First-principles data

- In-Ga-Zn oxide (amorphous, 2:3:1 metal atomic ratio), O atom (bonded to 3 In and 1 Zn; 3.02 Å from the defect) at an O vacancy holding one H (charge +1; as H on metal; the missing O was bonded to 2 In and 2 Ga; nearest metals Ga at 1.9 Å, In at 2.3 Å, Ga at 2.5 Å, In at 2.8 Å and Ga at 3.6 Å): r2SCAN meta-GGA (remark: such values missed their lab check; a learned potential made the glass) ¹⁷O quadrupolar coupling constant C_Q -2.83 MHz, asymmetry parameter η of the electric field gradient tensor 0.14
- reaction ScCp2* → Sc(Cp)* + (Cp)* on Sc/Si-terminated ScSi(010) (axes c < a < b): harmonic transition-state theory on optB88-vdW//rev-vdW-DF2 (remark: the same calculation in rev-vdW-DF2 missed its lab check on barriers; DFT didn't follow the whole path) log10 of the forward rate constant in s⁻¹ at 200 °C 1.5, log10 of the forward rate constant in s⁻¹ at 300 °C 3.7, log10 of the forward rate constant in s⁻¹ at 400 °C 5.3, log₁₀(k_−1/s⁻¹), reverse step, per site with θ = 1 for each reacting adsorbate, T = 300 °C 10.0
- polar Pca2₁ phase of Hf0.5Zr0.5O2 with 6.25 cat.% Ba and 12.5 cat.% Nb, zero external stress, random alloy modelled by one Hf13Zr13Nb4Ba2O64 SQS: r2SCAN meta-GGA (remark: not checked against measurements) Hill average of the bulk modulus, KH 163 GPa, Hill shear modulus, GH 91 GPa
- 4H-carborundum, interstitial As atom, polytype 4H, defect charge +5, defect conc. 1E20/cm3, temp. 300 K, RTA, excl. free-carrier scattering: HSE06 (partly with r2SCAN force constants) + T-matrix and Boltzmann transport (remark: the same calculation in r2SCAN missed its lab check on dopants that give free carriers; the defect's scattering is probably a little low; from a small supercell, whose images affect the defect strongly) phonon frequency at 50% cumulative lattice thermal conductivity 2.4 THz, phonon mean free path (MFP) at which cumulative κ reaches 50% of the total 1800 nm
- individual Zr atom on a free-standing 1H-MoTe2 monolayer in which O occupies one Te site of the upper Te plane, adatom arriving from the upper side, at its relaxed position: r2SCAN+rVV10 (remark: this method missed its lab check) z − z_mid, with z_mid the mid-plane of the sheet 2.20 Å
- cubic yttrium(III) oxide, Fe on the Y site, charge -2, spin 3/2, on the Y site with 6 O at a mean 2.28 Å, about C1 symmetry, nucleus: O with 4 Y at 2.23 to 2.30 Å, 3.77 Å from the atom with the most spin: DD-PBE0 on HSE06 geometries Fermi contact hyperfine coupling a_iso of ¹⁷O 2.61 MHz, anisotropic ¹⁷O hyperfine coupling constant b (A∥ = a + 2b) 0.33 MHz, ¹⁷O quadrupolar coupling constant CQ -0.65 MHz, N↑ − N↓ in the atom's Voronoi cell -0.028 electrons
- formation of Ru(CO)3* and CO* from Ru(CO)4* on the (0001) facet of Ru already carrying 7.9 CO* per nm², surface cell area 1.02 nm²: harmonic transition-state theory on rev-vdW-DF2 (remark: this method missed its lab check on clean surfaces' barriers; a ligand is bound by another atom than usual; only an estimate, as no saddle converged; may be too fast, as any rise to the separated fragments isn't counted) log10 of the forward rate constant in s⁻¹ at 200 °C 9.6, log10 of the forward rate constant in s⁻¹ at 300 °C 10.1, log10 of the forward rate constant in s⁻¹ at 400 °C 10.5
- In-Ga-Zn oxide (amorphous, 3:1:1 metal atomic ratio), Zn atom (neighbours O at 1.93, 2.06, 2.07 and 2.08 Å; nearest metal In at 3.06 Å; 3.12 Å from the defect) at an O vacancy holding one H (charge 0; as H on metal; the missing O was bonded to 2 In and 2 Zn; nearest metals Zn at 1.9 Å, In at 2.3 Å, In at 2.3 Å, Zn at 2.5 Å and Zn at 3.1 Å): LAK on r2SCAN geometries (remark: not checked against measurements; a learned potential made the glass; it may ionize in a larger cell; the isotropic part lacks core polarization; this form is never the stable one in HSE06) isotropic HFCC of ⁶⁷Zn 77.9 MHz, ⁶⁷Zn HFC tensor principal value of least magnitude 73.5 MHz, ⁶⁷Zn hyperfine principal value (intermediate in magnitude) 75.2 MHz, largest-magnitude ⁶⁷Zn A-tensor principal component 85.0 MHz
- SiH2Cl2* dissociating into SiHCl2* and H* on Ru/Si-terminated RuSi (CsCl type) (110) precovered with 16.5 Ru per square nanometre, surface cell area 0.97 nm²: optB88-vdW//rev-vdW-DF2 (remark: the same calculation in rev-vdW-DF2 missed its lab check on clean surfaces' barriers; the surface itself rearranges; the program warned about an electronic state; no saddle was found on the path; it binds differently on the clean surface; further bonds break past the saddle) shift in the gas-referenced energy maximum of the proposed path relative to the clean surface 0.54 eV
- amorphous Ga-Zn-O with Ga:Zn = 1:1, Zn atom (bonded to 4 O; 3.80 Å from the defect) at an O vacancy holding two H (charge 0; as two H on metals; the missing O was bonded to 1 Ga and 2 Zn; nearest metals Ga at 1.8 Å, Zn at 2.0 Å, Zn at 2.1 Å, Zn at 2.8 Å and Zn at 3.7 Å): HSE06 on r2SCAN geometries (remark: such values missed their lab check; a learned potential made the glass) ⁶⁷Zn quadrupole coupling C_Q (eQV_zz/h) -32.9 MHz
- a shorted capacitor of polar (Pca21) Hf0.5Zr0.5O2 (001) between Ti-ended TiN(111) electrodes, 8 cation planes thick, ordered alloy, rock-salt TiN strained to fit the film, abrupt single-domain model, polarization counted from cubic fluorite, with Y in place of all the outermost cations and 1/2 O removed for each outermost cation at its top interface, polarized away from the top interface, planes counted from the interface that the polarization points away from: r2SCAN+rVV10 (remark: not checked against measurements; the film became distorted at an interface) N(EF) in cation plane 1 0.070 per eV per cation, N(EF) in cation plane 2 0.0026 per eV per cation, N(EF) in cation plane 3 0.00025 per eV per cation, N(EF) in cation plane 4 5.1e-05 per eV per cation, N(EF) in cation plane 5 0.00042 per eV per cation, N(EF) in cation plane 6 0.0071 per eV per cation
- amorphous Al2O3 on amorphous InGaZnO4, O atom (bonded to 3 Al at 1.75 to 1.89 Å; 2.7 Å from the defect's centre; 2.6 Å into the amorphous Al2O3 from the interface) at an O vacancy with 2 N in place of 2 O beside it (charge +2; 0.6 Å into the amorphous Al2O3 from the interface) in a stack: PBEsol ΔSCF on HSE06 geometries (remark: atoms' shifts narrowly missed their lab check; one small model of the interface; includes a wider rearrangement of the stack; an unsure alignment; atoms move off their sites) EB(O 1s, with defect) − EB(O 1s, same atom without defect) 0.32 eV, initial-state contribution to the O 1s core-level shift relative to the same atom without the defect 0.31 eV, final-state component of the O 1s CLS vs. the same atom in the defect-free cell 0.01 eV
- single oxygen vacancy near the interface between (100)-oriented orthorhombic HfO2 and the amorphous SiO2 beneath it, 5.0 Å into the amorphous SiO2 from interface 1, total charge +1, reaction: Si-H-Si → Si-Si + H on a nearby anion: r2SCAN meta-GGA (remark: one path at one site in one model; may include a change elsewhere in the stack; not checked against measurements) forward barrier height 1.53 eV
- polar orthorhombic (Pca21) ZrO2 with Sr on 3.12% of the cation sites, compensating vacancies on 1.56% of the O sites and uncompensated vacancies on 1.56% of the O sites, stress-free, one quasi-random Zr31SrO62 cell: HSE06 hybrid DFT (remark: not checked against measurements) Hill average of the bulk modulus, KH 197 GPa, Hill shear modulus, GH 99 GPa
- monoclinic hafnium dioxide, Sn–S defect pair (Sn_Hf–S_O), charge +1, spin 1/2, on the O site with 3 Hf at a mean 2.08 Å, about C1 symmetry, nucleus: O with 3 Hf at 2.08 to 2.14 Å, 2.97 Å from the atom with the most spin: r2SCAN on HSE06 geometries (remark: this charge is never the stable one; in a test radical the isotropic part was over 25% off the all-electron value) Fermi contact hyperfine coupling a_iso of ¹⁷O -8.48 MHz, anisotropic ¹⁷O hyperfine coupling constant b (A∥ = a + 2b) -5.03 MHz
- TaN (tantalum mononitride) (space group #187), cleavage along a (10-10) plane doped with S at N sites, WC-type, S at 2.95 atoms/nm² (1 per 4 primitive cells of the plane), neutral cell, cleavage between planes 1.70 Å apart, N outermost on one fracture face and Ta on the other: r2SCAN meta-GGA (remark: r2SCAN probably overstates the clean faces' magnetism) tensile stress across the cleavage plane when rigidly opened by 2.2 Å 0.92 GPa